Within PBEsol, Rb2CaMgAs2 [P-4m2] is found to have a volume per atom of 30.8 Å³ per atom.
PdSi2 [Fm-3m] was studied in r2SCAN+rVV10, where its volume per atom equals 15.9 Å³ per atom.